ZnEt2 adsorbed on bare Cu(110), coverage 0.93 per nm², intact
functional: r2SCAN+rVV10
shortest bond from adsorbate Zn to surface Cu: 2.44 Å
shortest bond from adsorbate C to surface Cu: 2.24 Å
largest change in Zn-C bond length on adsorption: 0.149 Å
largest change in C-H bond length on adsorption: 0.011 Å